Calculated properties

SG4 run on (010)-oriented Ga5Ge surface (space group Cmmm, No. 65), thickness t = 17.9 Å finished: density of states within about 0.2 eV of the Fermi level = 0.401 states/eV per atom
HSE12s run on (010)-oriented Ca2Ir2InSn3 surface (space group Cm, No. 8), thickness t = 4.3 Å finished: density of states within about 0.2 eV of the Fermi level = 0.456 states/eV per atom